Relaxed structures from a DFT study of NbAl3 (I4/mmm); D022 structure, in tension along [001]

They can include metastable forms, forms that only their symmetry keeps from distorting, and reference structures, such as a clean host or a free molecule. Many lattices were held, and may come from another functional.

The crystal (NbAl3), relaxed in r2SCAN with its tensile strain held at 1% and its other strains free:
{"group": "I4/mmm", "cell": {"a": 3.827, "c": 8.658}, "sites": [["Al", "2b", 0, 0, 0.5], ["Al", "4d", 0, 0.5, 0.25], ["Nb", "2a", 0, 0, 0]]}

The crystal (NbAl3), relaxed in r2SCAN with its tensile strain held at 2.5% and its other strains free:
{"group": "I4/mmm", "cell": {"a": 3.82, "c": 8.786}, "sites": [["Al", "2b", 0, 0, 0.5], ["Al", "4d", 0, 0.5, 0.25], ["Nb", "2a", 0, 0, 0]]}

The crystal (NbAl3), relaxed in r2SCAN with its tensile strain held at 5% and its other strains free:
{"group": "I4/mmm", "cell": {"a": 3.811, "c": 9.001}, "sites": [["Al", "2b", 0, 0, 0.5], ["Al", "4d", 0, 0.5, 0.25], ["Nb", "2a", 0, 0, 0]]}

The crystal (NbAl3), relaxed in r2SCAN with its tensile strain held at 7.5% and its other strains free:
{"group": "I4/mmm", "cell": {"a": 3.804, "c": 9.215}, "sites": [["Al", "2b", 0, 0, 0.5], ["Al", "4d", 0, 0.5, 0.25], ["Nb", "2a", 0, 0, 0]]}

The crystal (NbAl3), relaxed in r2SCAN with its tensile strain held at 10% and its other strains free:
{"group": "I4/mmm", "cell": {"a": 3.799, "c": 9.429}, "sites": [["Al", "2b", 0, 0, 0.5], ["Al", "4d", 0, 0.5, 0.25], ["Nb", "2a", 0, 0, 0]]}

The crystal (NbAl3), relaxed in r2SCAN with its tensile strain held at 12.5% and its other strains free:
{"group": "I4/mmm", "cell": {"a": 3.794, "c": 9.644}, "sites": [["Al", "2b", 0, 0, 0.5], ["Al", "4d", 0, 0.5, 0.25], ["Nb", "2a", 0, 0, 0]]}

The crystal (NbAl3), relaxed in r2SCAN with its tensile strain held at 15% and its other strains free:
{"group": "I4/mmm", "cell": {"a": 3.79, "c": 9.858}, "sites": [["Al", "2b", 0, 0, 0.5], ["Al", "4d", 0, 0.5, 0.25], ["Nb", "2a", 0, 0, 0]]}

The crystal (NbAl3), relaxed in r2SCAN with its tensile strain held at 17.5% and its other strains free:
{"group": "I4/mmm", "cell": {"a": 3.785, "c": 10.072}, "sites": [["Al", "2b", 0, 0, 0.5], ["Al", "4d", 0, 0.5, 0.25], ["Nb", "2a", 0, 0, 0]]}

The crystal (NbAl3), relaxed in r2SCAN with its tensile strain held at 20% and its other strains free:
{"group": "I4/mmm", "cell": {"a": 3.781, "c": 10.286}, "sites": [["Al", "2b", 0, 0, 0.5], ["Al", "4d", 0, 0.5, 0.25], ["Nb", "2a", 0, 0, 0]]}

The crystal (NbAl3), relaxed in r2SCAN with its tensile strain held at 22.5% and its other strains free:
{"group": "I4/mmm", "cell": {"a": 3.776, "c": 10.501}, "sites": [["Al", "2b", 0, 0, 0.5], ["Al", "4d", 0, 0.5, 0.25], ["Nb", "2a", 0, 0, 0]]}

The crystal (NbAl3), relaxed in r2SCAN with its tensile strain held at 27.5% and its other strains free:
{"group": "I4/mmm", "cell": {"a": 3.768, "c": 10.929}, "sites": [["Al", "2b", 0, 0, 0.5], ["Al", "4d", 0, 0.5, 0.25], ["Nb", "2a", 0, 0, 0]]}

The crystal (NbAl3), relaxed in r2SCAN with its tensile strain held at 30% and its other strains free:
{"group": "I4/mmm", "cell": {"a": 3.765, "c": 11.144}, "sites": [["Al", "2b", 0, 0, 0.5], ["Al", "4d", 0, 0.5, 0.25], ["Nb", "2a", 0, 0, 0]]}

The crystal (NbAl3), relaxed in r2SCAN with its tensile strain held at 25% and its other strains free:
{"group": "I4/mmm", "cell": {"a": 3.773, "c": 10.715}, "sites": [["Al", "2b", 0, 0, 0.5], ["Al", "4d", 0, 0.5, 0.25], ["Nb", "2a", 0, 0, 0]]}

The crystal (NbAl3), relaxed in PBEsol with its tensile strain held at 1% and its other strains free:
{"group": "I4/mmm", "cell": {"a": 3.82, "c": 8.657}, "sites": [["Al", "2b", 0, 0, 0.5], ["Al", "4d", 0, 0.5, 0.25], ["Nb", "2a", 0, 0, 0]]}

The crystal (NbAl3), relaxed in PBEsol with its tensile strain held at 2.5% and its other strains free:
{"group": "I4/mmm", "cell": {"a": 3.813, "c": 8.785}, "sites": [["Al", "2b", 0, 0, 0.5], ["Al", "4d", 0, 0.5, 0.25], ["Nb", "2a", 0, 0, 0]]}

The crystal (NbAl3), relaxed in PBEsol with its tensile strain held at 5% and its other strains free:
{"group": "I4/mmm", "cell": {"a": 3.804, "c": 9.0}, "sites": [["Al", "2b", 0, 0, 0.5], ["Al", "4d", 0, 0.5, 0.25], ["Nb", "2a", 0, 0, 0]]}

The crystal (NbAl3), relaxed in PBEsol with its tensile strain held at 7.5% and its other strains free:
{"group": "I4/mmm", "cell": {"a": 3.797, "c": 9.214}, "sites": [["Al", "2b", 0, 0, 0.5], ["Al", "4d", 0, 0.5, 0.25], ["Nb", "2a", 0, 0, 0]]}

The crystal (NbAl3), relaxed in PBEsol with its tensile strain held at 10% and its other strains free:
{"group": "I4/mmm", "cell": {"a": 3.792, "c": 9.428}, "sites": [["Al", "2b", 0, 0, 0.5], ["Al", "4d", 0, 0.5, 0.25], ["Nb", "2a", 0, 0, 0]]}

The crystal (NbAl3), relaxed in PBEsol with its tensile strain held at 12.5% and its other strains free:
{"group": "I4/mmm", "cell": {"a": 3.787, "c": 9.642}, "sites": [["Al", "2b", 0, 0, 0.5], ["Al", "4d", 0, 0.5, 0.25], ["Nb", "2a", 0, 0, 0]]}

The crystal (NbAl3), relaxed in PBEsol with its tensile strain held at 15% and its other strains free:
{"group": "I4/mmm", "cell": {"a": 3.782, "c": 9.857}, "sites": [["Al", "2b", 0, 0, 0.5], ["Al", "4d", 0, 0.5, 0.25], ["Nb", "2a", 0, 0, 0]]}

The crystal (NbAl3), relaxed in PBEsol with its tensile strain held at 17.5% and its other strains free:
{"group": "I4/mmm", "cell": {"a": 3.777, "c": 10.071}, "sites": [["Al", "2b", 0, 0, 0.5], ["Al", "4d", 0, 0.5, 0.25], ["Nb", "2a", 0, 0, 0]]}

The crystal (NbAl3), relaxed in PBEsol with its tensile strain held at 20% and its other strains free:
{"group": "I4/mmm", "cell": {"a": 3.773, "c": 10.285}, "sites": [["Al", "2b", 0, 0, 0.5], ["Al", "4d", 0, 0.5, 0.25], ["Nb", "2a", 0, 0, 0]]}

The crystal (NbAl3), relaxed in PBEsol with its tensile strain held at 22.5% and its other strains free:
{"group": "I4/mmm", "cell": {"a": 3.769, "c": 10.5}, "sites": [["Al", "2b", 0, 0, 0.5], ["Al", "4d", 0, 0.5, 0.25], ["Nb", "2a", 0, 0, 0]]}

The crystal (NbAl3), relaxed in PBEsol with its tensile strain held at 27.5% and its other strains free:
{"group": "I4/mmm", "cell": {"a": 3.761, "c": 10.928}, "sites": [["Al", "2b", 0, 0, 0.5], ["Al", "4d", 0, 0.5, 0.25], ["Nb", "2a", 0, 0, 0]]}

The crystal (NbAl3), relaxed in PBEsol with its tensile strain held at 30% and its other strains free:
{"group": "I4/mmm", "cell": {"a": 3.758, "c": 11.142}, "sites": [["Al", "2b", 0, 0, 0.5], ["Al", "4d", 0, 0.5, 0.25], ["Nb", "2a", 0, 0, 0]]}

The crystal (NbAl3), relaxed in PBEsol with its tensile strain held at 25% and its other strains free:
{"group": "I4/mmm", "cell": {"a": 3.765, "c": 10.714}, "sites": [["Al", "2b", 0, 0, 0.5], ["Al", "4d", 0, 0.5, 0.25], ["Nb", "2a", 0, 0, 0]]}

The crystal (NbAl3), relaxed in RPBE with its tensile strain held at 1% and its other strains free:
{"group": "I4/mmm", "cell": {"a": 3.869, "c": 8.766}, "sites": [["Al", "2b", 0, 0, 0.5], ["Al", "4d", 0, 0.5, 0.25], ["Nb", "2a", 0, 0, 0]]}

The crystal (NbAl3), relaxed in RPBE with its tensile strain held at 2.5% and its other strains free:
{"group": "I4/mmm", "cell": {"a": 3.863, "c": 8.897}, "sites": [["Al", "2b", 0, 0, 0.5], ["Al", "4d", 0, 0.5, 0.25], ["Nb", "2a", 0, 0, 0]]}

The crystal (NbAl3), relaxed in RPBE with its tensile strain held at 5% and its other strains free:
{"group": "I4/mmm", "cell": {"a": 3.854, "c": 9.114}, "sites": [["Al", "2b", 0, 0, 0.5], ["Al", "4d", 0, 0.5, 0.25], ["Nb", "2a", 0, 0, 0]]}

The crystal (NbAl3), relaxed in RPBE with its tensile strain held at 7.5% and its other strains free:
{"group": "I4/mmm", "cell": {"a": 3.847, "c": 9.331}, "sites": [["Al", "2b", 0, 0, 0.5], ["Al", "4d", 0, 0.5, 0.25], ["Nb", "2a", 0, 0, 0]]}

The crystal (NbAl3), relaxed in RPBE with its tensile strain held at 10% and its other strains free:
{"group": "I4/mmm", "cell": {"a": 3.841, "c": 9.548}, "sites": [["Al", "2b", 0, 0, 0.5], ["Al", "4d", 0, 0.5, 0.25], ["Nb", "2a", 0, 0, 0]]}

The crystal (NbAl3), relaxed in RPBE with its tensile strain held at 12.5% and its other strains free:
{"group": "I4/mmm", "cell": {"a": 3.837, "c": 9.765}, "sites": [["Al", "2b", 0, 0, 0.5], ["Al", "4d", 0, 0.5, 0.25], ["Nb", "2a", 0, 0, 0]]}

The crystal (NbAl3), relaxed in RPBE with its tensile strain held at 15% and its other strains free:
{"group": "I4/mmm", "cell": {"a": 3.832, "c": 9.982}, "sites": [["Al", "2b", 0, 0, 0.5], ["Al", "4d", 0, 0.5, 0.25], ["Nb", "2a", 0, 0, 0]]}

The crystal (NbAl3), relaxed in RPBE with its tensile strain held at 17.5% and its other strains free:
{"group": "I4/mmm", "cell": {"a": 3.828, "c": 10.198}, "sites": [["Al", "2b", 0, 0, 0.5], ["Al", "4d", 0, 0.5, 0.25], ["Nb", "2a", 0, 0, 0]]}

The crystal (NbAl3), relaxed in RPBE with its tensile strain held at 20% and its other strains free:
{"group": "I4/mmm", "cell": {"a": 3.823, "c": 10.415}, "sites": [["Al", "2b", 0, 0, 0.5], ["Al", "4d", 0, 0.5, 0.25], ["Nb", "2a", 0, 0, 0]]}

The crystal (NbAl3), relaxed in RPBE with its tensile strain held at 22.5% and its other strains free:
{"group": "I4/mmm", "cell": {"a": 3.819, "c": 10.632}, "sites": [["Al", "2b", 0, 0, 0.5], ["Al", "4d", 0, 0.5, 0.25], ["Nb", "2a", 0, 0, 0]]}

The crystal (NbAl3), relaxed in RPBE with its tensile strain held at 27.5% and its other strains free:
{"group": "I4/mmm", "cell": {"a": 3.811, "c": 11.066}, "sites": [["Al", "2b", 0, 0, 0.5], ["Al", "4d", 0, 0.5, 0.25], ["Nb", "2a", 0, 0, 0]]}

The crystal (NbAl3), relaxed in RPBE with its tensile strain held at 30% and its other strains free:
{"group": "I4/mmm", "cell": {"a": 3.808, "c": 11.283}, "sites": [["Al", "2b", 0, 0, 0.5], ["Al", "4d", 0, 0.5, 0.25], ["Nb", "2a", 0, 0, 0]]}

The crystal (NbAl3), relaxed in RPBE with its tensile strain held at 25% and its other strains free:
{"group": "I4/mmm", "cell": {"a": 3.815, "c": 10.849}, "sites": [["Al", "2b", 0, 0, 0.5], ["Al", "4d", 0, 0.5, 0.25], ["Nb", "2a", 0, 0, 0]]}
